Computed values

1. CsCl-type SnTe: the RPA on formation and cohesion (on PBEsol's orbitals) (remark: from white Sn) compound formation energy from RPA total energies -0.08 eV/atom [experiment: SnTe (Fm-3m): formation enthalpy -60.7 kJ/mol (298 K)]